r2SCAN+rVV10 gives CdSiAs2(110) on top of AgGaSe2(110), lattice match 3 an ideal work of adhesion of 0.65 J m⁻², a shortest cross-interface distance d_min of 2.36 Å and an interface dipole of -0.16 eV. dielectric-dependent PBE0 predicts that the amorphous ZrO2/single-layer WS2 interface (remark: a learned potential made the glass; this method failed its lab check) has a calculated band gap of the dielectric of 5.448 eV. r2SCAN+rVV10 with HSE06 band edges predicts that Cc Cu2SiS3(010) on Fm-3m UN2(110) has an E_v(Cu2SiS3) - E_v(UN2) of 0.49 eV and an E_c(Cu2SiS3) - E_c(UN2) of 1.65 eV. r2SCAN with HSE06 band edges gives Rh on c-BN(110) (remark: this method failed its lab check) an n-type Schottky barrier of 3.24 eV and a p-type Schottky barrier of 2.54 eV. r2SCAN+rVV10 with HSE06 band edges predicts that a film of Au(111) on MgH2(101) (remark: this method failed a lab check: a barrier's change between two metals on one substrate) has an n-type Schottky barrier of 1.85 eV and a p-type Schottky barrier of 3.03 eV. HSE predicts that Sb in place of Si at the interface of CoSi2(111) on Si(111), type B (1.95×10¹⁴ per cm²) (remark: a lone dopant may differ; an idealized interface; the same calculation in r2SCAN failed its lab check) has an electron Schottky barrier height shift, doped minus undoped of -0.39 eV. r2SCAN+rVV10 with HSE06 band edges predicts that hexagonal BN(0001) on top of cubic CdSe(110) has an E_v(BN) - E_v(CdSe) of -0.51 eV and an E_c(BN) - E_c(CdSe) of 3.61 eV. r²SCAN predicts that the TiRe/3C-SiC(110) metal-semiconductor junction has an interfacial energy γ of 1.27 J m⁻². r2SCAN+rVV10 predicts that Ti2GaN(0001) on top of VP(10-10) has an ideal work of separation (W_sep) of 3.88 J m⁻², a shortest film–substrate distance of 2.27 Å and a contact potential difference (CPD) of -0.01 eV. r2SCAN+rVV10 gives Cmcm TiSi2(010) on Pm-3m SrTl(100) an ideal work of separation (W_sep) of 2.07 J m⁻², a shortest film–substrate distance of 2.96 Å and a contact potential difference (CPD) of 2.47 eV. r2SCAN+rVV10 gives SrNb4O6(001) on top of cubic HfO2(111) (remark: this method failed a lab check: work of separation) an ideal work of separation (W_sep) of 1.16 J m⁻². r2SCAN with HSE06's opening gives amorphous SiO2/largely crystalline HfO2 with an oxide layer of 75% Ta and 25% Al (remark: a learned potential made the glass) a calculated band gap of the slab of 4.545 eV. r2SCAN+rVV10 predicts that the Ba(110)/TaN-terminated Ta2N(10−11) (ε-Fe2N structure) interface has a separation work of 1.71 J m⁻², a W_ad (capped at 2γ_metal) of 0.80 J m⁻², an equilibrium contact angle of 0 ° and an interfacial distance of 2.01 Å. r2SCAN+rVV10 with HSE06 band edges gives MgH2(100) on top of hexagonal MoTe2(0001) an E_v(MgH2) - E_v(MoTe2) of -1.83 eV and an E_c(MgH2) - E_c(MoTe2) of 1.84 eV. r2SCAN+rVV10 predicts that the Sb(0001)/ZrO2(−111) (baddeleyite structure) interface (remark: this method failed a lab check: a work of adhesion's change between two substrates) has a separation work of 0.43 J m⁻², a W_ad (capped at 2γ_metal) of 0.43 J m⁻² and an equilibrium contact angle of 64 °. HSE06 with spin–orbit coupling gives Hg0.5Mg0.5Te/InSb on InSb(110) an E_v(Hg0.5Mg0.5Te) - E_v(InSb) of -0.723 eV, a calculated band gap E_g of Hg0.5Mg0.5Te of 1.155 eV and a calculated band gap E_g of InSb of 0.077 eV. r2SCAN+rVV10 gives Ta(100) on top of MgO(100) (remark: this method failed a lab check: work of separation) an ideal work of separation (W_sep) of 0.91 J m⁻². r2SCAN+rVV10 predicts that PdSb2(100) on top of K2UO4(001) has a shortest film–substrate distance of 3.08 Å and an interface dipole of 0.87 eV. r2SCAN with HSE06 band edges predicts that the Cd/GaP(001) metal-semiconductor junction (remark: this method failed a lab check: a barrier's change between two contacts on one III–V crystal; this method failed a lab check: a barrier's change between two nitrides or other such compounds on Si or Ge) has an n-type Schottky barrier of 1.49 eV and a p-type Schottky barrier of 0.74 eV. r2SCAN+rVV10 gives PtSn(10-11) on top of TiS2(0001) a shortest film–substrate distance of 2.38 Å and an interface dipole of -1.04 eV. r2SCAN+rVV10 gives GeSe(100) on top of Ga4GeO8(20-1) an ideal work of separation (W_sep) of 0.25 J m⁻², a shortest film–substrate distance of 2.61 Å and an interface dipole of -0.78 eV. r2SCAN+rVV10 gives RuAl(110) on top of hexagonal NbN(10-10) an ideal work of separation (W_sep) of 3.34 J m⁻², a shortest film–substrate distance of 1.99 Å and a contact potential difference (CPD) of -0.85 eV. r2SCAN+rVV10 with HSE06 band edges gives AgAlTe2(110) on top of cubic CdSe(110) (remark: not checked against measurements) an E_v(AgAlTe2) - E_v(CdSe) of 0.70 eV and an E_c(AgAlTe2) - E_c(CdSe) of 1.27 eV. r2SCAN+rVV10 with HSE06 band edges predicts that Cu3NbSe4(100) on top of cubic C(100) has an E_v(Cu3NbSe4) - E_v(C) of 0.45 eV and an E_c(Cu3NbSe4) - E_c(C) of -2.71 eV. r2SCAN+rVV10 gives P63/mmc Ti(10-10) on R-3c Ba3W2O9(11-20) a shortest film–substrate distance of 1.92 Å and an interface dipole of 2.74 eV. r2SCAN+rVV10 predicts that Fddd TiSi2(001) on P63/mmc Nb2GaC(0001) has an ideal work of separation (W_sep) of 4.66 J m⁻², a shortest film–substrate distance of 2.52 Å and a contact potential difference (CPD) of -1.20 eV. r2SCAN+rVV10 gives NbRu(111) on top of Cs2S3(110) (remark: this method failed a lab check: work of separation) an ideal work of separation (W_sep) of 1.82 J m⁻². r2SCAN+rVV10 predicts that YH2(110) on top of SnWO4(010) (remark: this method failed a lab check: work of separation) has an ideal work of separation (W_sep) of 1.64 J m⁻². r2SCAN+rVV10 gives Cu(111) on Sr-ended SrMoO3(001) (cubic perovskite structure) a separation work of 1.35 J m⁻², a W_ad (capped at 2γ_metal) of 1.35 J m⁻² and an equilibrium contact angle of 106 °. r2SCAN+rVV10 predicts that Pnma Co2Si(001) on Pmn21 Te2SO7(110) has a shortest film–substrate distance of 1.66 Å and an interface dipole of -1.04 eV. r2SCAN+rVV10 with HSE06 band edges gives Si(100) on top of ZnSiAs2(100), lattice match 2 (remark: this method missed its lab check) an E_v(Si) - E_v(ZnSiAs2) of -0.31 eV and an E_c(Si) - E_c(ZnSiAs2) of -0.88 eV. r²SCAN gives crystalline TiZrN2 deposited on amorphous Al2O3, with 4.5 O/nm² at the interface (remark: a learned potential made the glass; this method failed its lab check) a metal gate effective work function of 5.110 eV.